[PBEsol] Mn₂AgSnSe₄ (No. 121): density of states within about 0.4 eV of the Fermi level = 0.333 states/eV per atom, largest spin moment on one atom = 3.889 μB
[PBEsol] CrB-type ZrAl (Cmcm), Na substituting for Zr, 1 in 12: density of states within about 0.4 eV of the Fermi level = 0.765 states/eV per atom